Calculated properties

crystal	functional	remark	result
one adsorbed Bi atom on the bare (110) surface of GaAs	transition-state theory on rev-vdW-DF2 with r2SCAN+rVV10's prefactor	the same calculation in r2SCAN+rVV10 missed its lab check on barriers	rate per path of hopping in the easiest direction (25 °C) 4.8e+06 s⁻¹; rate per path of hopping in the easiest direction (100 °C) 6.1e+07 s⁻¹; rate per path of hopping in the easiest direction (250 °C) 1.1e+09 s⁻¹; rate per path of hopping in the easiest direction (400 °C) 5.5e+09 s⁻¹
a single Ga adatom on θ-TaN(0001), with a full layer of NH in the places of the next N	transition-state theory on r2SCAN+rVV10 with rev-vdW-DF2's prefactor	this method missed its lab check on barriers; the slab's magnetism may be an artefact; an idealized termination	rate per path of hopping in the easiest direction (25 °C) 1.1e+09 s⁻¹; rate per path of hopping in the easiest direction (100 °C) 5.1e+09 s⁻¹; rate per path of hopping in the easiest direction (250 °C) 3.1e+10 s⁻¹; rate per path of hopping in the easiest direction (400 °C) 8.3e+10 s⁻¹
adsorbed Ag monomer on clean HfO$_2$($\bar{1}$11) (monoclinic phase)	transition-state theory on r2SCAN+rVV10	this method missed its lab check on barriers	rate per path of hopping in the easiest direction (25 °C) 3.6e+06 s⁻¹; rate per path of hopping in the easiest direction (100 °C) 5.3e+07 s⁻¹; rate per path of hopping in the easiest direction (250 °C) 1.1e+09 s⁻¹; rate per path of hopping in the easiest direction (400 °C) 6.2e+09 s⁻¹
a single Al adatom on Au(111) under 1.5% of biaxial tension	transition-state theory on PBEsol with r2SCAN+rVV10's prefactor	not checked against measurements; the adatom is metastable, as it's lower once it enters or rearranges the surface; only a scale, as the barrier is under 3 kT	rate per path of hopping in the easiest direction (100 °C) 3.9e+11 s⁻¹; rate per path of hopping in the easiest direction (250 °C) 8.1e+11 s⁻¹; rate per path of hopping in the easiest direction (400 °C) 1.2e+12 s⁻¹